r2SCAN predicts that F$_{6}$GaNaSn (P312) has an electron effective mass of 0.66 m_0.